Calculations on the Co monomer at an A step (square microfacet) on Cu(111) with DFT-PBEsol yield an energy change for attachment to the step from the lower terrace, relative to the terrace site of -0.875 eV.
Calculations on an isolated Ru adatom at the A-type step (square microfacet) of Ru(0001), with every third edge site occupied by Ge with r2SCAN+rVV10 (remark: the program warned about an electronic state; functionals disagree on its spin; the slab's magnetism may be an artefact; the added element's arrangement is assumed) yield an energy change for attachment to the step from the lower terrace, relative to the terrace site of -1.221 eV.